{"formula": "PdPtCd4Zn2", "sg": "Pmm2", "case": "(2+2) SL", "xc": "DFT-PBE", "density [g/cm³]": 10.23, "mean distance to the nearest neighbour [Å]": 2.820, "lattice constant a [Å]": 3.027, "lattice constant b [Å]": 4.638, "lattice constant c [Å]": 20.39, "mean distance from Pt to its 12 nearest neighbours [Å]": 2.927}
{"formula": "TmFe2Si2", "sg": "I4/mmm", "xc": "DFT-PBE", "density [g/cm³]": 7.499, "mean distance to the nearest neighbour [Å]": 2.432, "lattice constant a [Å]": 3.913, "lattice constant c [Å]": 9.742, "mean distance from Si to its 5 nearest neighbours [Å]": 2.330}
{"formula": "Ni4SbPAs2", "sg": "Pmm2", "case": "(1+1) SL", "xc": "DFT-PBEsol", "density [g/cm³]": 7.841, "mean distance to the nearest neighbour [Å]": 2.370, "lattice constant a [Å]": 3.628, "lattice constant b [Å]": 4.964, "lattice constant c [Å]": 6.319, "mean distance from P to its 6 nearest neighbours [Å]": 2.344}
{"formula": "AlGaCO", "sg": "R3m", "case": "(1+1) SL", "xc": "DFT-PBEsol", "density [g/cm³]": 4.336, "mean distance to the nearest neighbour [Å]": 1.930, "lattice constant a [Å]": 3.244, "lattice constant c [Å]": 15.72, "mean distance from Ga to its 4 nearest neighbours [Å]": 2.018, "mean distance from Al to its 4 nearest neighbours [Å]": 1.953}
{"formula": "CoNi3Al8", "sg": "C2/m", "xc": "DFT (LDA)", "density [g/cm³]": 4.309, "mean distance to the nearest neighbour [Å]": 2.403, "lattice constant a [Å]": 13.09, "lattice constant b [Å]": 3.946, "lattice constant c [Å]": 6.832, "β of the conventional cell [°]": 100.0}
{"formula": "PdPtGeSi", "sg": "Pm", "case": "1 + 1 superlattice", "xc": "DFT-PBEsol", "density [g/cm³]": 10.86, "mean distance to the nearest neighbour [Å]": 2.458, "lattice constant a [Å]": 5.682, "lattice constant b [Å]": 3.576, "lattice constant c [Å]": 6.052, "β of the conventional cell [°]": 90.13}
{"formula": "In2GaAsPSb", "sg": "Pm", "case": "(1+1) SL", "xc": "DFT-PBEsol", "density [g/cm³]": 5.321, "mean distance to the nearest neighbour [Å]": 2.538, "lattice constant a [Å]": 7.356, "lattice constant b [Å]": 4.256, "lattice constant c [Å]": 10.51, "β of the conventional cell [°]": 90.07}
{"formula": "BaAsP", "sg": "P6/mmm", "case": "(1+1) SL", "xc": "DFT-PBE", "density [g/cm³]": 4.980, "mean distance to the nearest neighbour [Å]": 2.862, "lattice constant a [Å]": 4.494, "lattice constant c [Å]": 9.276, "mean distance from As to its 3 nearest neighbours [Å]": 2.594, "mean distance from P to its 3 nearest neighbours [Å]": 2.594}
{"formula": "CaSb2", "sg": "Cmcm", "xc": "DFT-PBEsol", "density [g/cm³]": 5.777, "mean distance to the nearest neighbour [Å]": 3.104, "lattice constant a [Å]": 4.598, "lattice constant b [Å]": 16.71, "lattice constant c [Å]": 4.245, "mean distance from Sb to its 12 nearest neighbours [Å]": 3.433}
{"formula": "Ta2W2Se7S", "sg": "Pm", "case": "2 + 2 superlattice", "xc": "PBE+D3(BJ)", "density [g/cm³]": 8.958, "mean distance to the nearest neighbour [Å]": 2.530, "lattice constant a [Å]": 5.781, "lattice constant b [Å]": 3.337, "lattice constant c [Å]": 25.26, "β of the conventional cell [°]": 90.01}
{"formula": "InGa3As2P2", "sg": "Pm", "case": "(2+2) SL", "xc": "DFT-PBEsol", "density [g/cm³]": 4.916, "mean distance to the nearest neighbour [Å]": 2.400, "lattice constant a [Å]": 5.657, "lattice constant b [Å]": 3.999, "lattice constant c [Å]": 8.000, "β of the conventional cell [°]": 90.08}
{"formula": "InGaAsP", "sg": "Pmm2", "xc": "DFT-PBEsol", "density [g/cm³]": 5.034, "mean distance to the nearest neighbour [Å]": 2.450, "lattice constant a [Å]": 4.052, "lattice constant b [Å]": 4.080, "lattice constant c [Å]": 5.796, "mean distance from Ga to its 4 nearest neighbours [Å]": 2.430}
{"formula": "Al2AsSb", "sg": "R3m", "xc": "DFT-PBE", "density [g/cm³]": 3.878, "mean distance to the nearest neighbour [Å]": 2.542, "lattice constant a [Å]": 4.230, "lattice constant c [Å]": 20.77, "mean distance from Al to its 4 nearest neighbours [Å]": 2.594}
{"formula": "Sn2ZrRuO6", "sg": "R3m", "xc": "DFT-PBE", "density [g/cm³]": 6.310, "mean distance to the nearest neighbour [Å]": 2.078, "lattice constant a [Å]": 5.761, "lattice constant c [Å]": 14.44, "mean distance from Sn to its 3 nearest neighbours [Å]": 2.341}